Calculated properties

| Compound | Symmetry | System | Functional | Remark | Result |
|---|---|---|---|---|---|
| CaHfAl5Sb5 | Cm | - | PBE | - | density of states within about 0.4 eV of the Fermi level 0.421 states/eV per atom |
| VSi5C6 | P-4m2 | at 10 GPa | revTPSS | - | density of states within about 0.4 eV of the Fermi level 0.165 states/eV per atom |
| CrTe2 | Pa-3 | spins ferromagnetic | PBEsol | - | density of states within about 0.4 eV of the Fermi level 0.559 states/eV per atom; spin polarisation near the Fermi level -15.65 %; largest spin moment on one atom 2.378 μB |
| N6Nb4VZr | P3m1 | - | r2SCAN | - | density of states within about 0.4 eV of the Fermi level 0.524 states/eV per atom |
| W3TiSe4Te4 | Pmm2 | - | optB88-vdW | - | density of states within about 0.4 eV of the Fermi level 0.325 states/eV per atom |
| vanadium(IV) sulfide | Pa-3 | biaxial ε∥ = -2%, (001) plane | PBEsol | - | density of states within about 0.4 eV of the Fermi level 0.910 states/eV per atom; spin polarisation near the Fermi level 51.86 %; largest spin moment on one atom 1.386 μB; energy relative to the unstrained cell 10.39 meV/atom; mean in-plane stress, positive in tension -5.224 GPa |
| Hf5InN6 | C2/m | - | LAK | - | density of states within about 0.4 eV of the Fermi level 0.229 states/eV per atom |
| LiMn2O3 | C2/c | biaxial ε∥ = +3%, (100) plane | r2SCAN+rVV10 | not the ground state | density of states within about 0.4 eV of the Fermi level 0.252 states/eV per atom; spin polarisation near the Fermi level 99.30 %; largest spin moment on one atom 3.902 μB; energy relative to the unstrained cell 4.159 meV/atom; mean in-plane stress, positive in tension 1.065 GPa |
| Se4VZr | Pc | biaxial ε∥ = -1.2%, (001) plane | LDA | - | density of states within about 0.4 eV of the Fermi level 0.383 states/eV per atom; spin polarisation near the Fermi level 68.83 %; largest spin moment on one atom 1.488 μB |
| Co3NiSi8 | R-3m | - | PBEsol | - | density of states within about 0.4 eV of the Fermi level 0.264 states/eV per atom |
| Al5Ir | R-3c | biaxial ε∥ = -0.8%, (0001) plane | PBEsol | - | density of states within about 0.4 eV of the Fermi level 0.396 states/eV per atom; energy relative to the unstrained cell 1.552 meV/atom; mean in-plane stress, positive in tension -2.150 GPa |
| Zr3Ta3Mo2Si4 | Amm2 | - | PBE | - | density of states within about 0.4 eV of the Fermi level 0.650 states/eV per atom |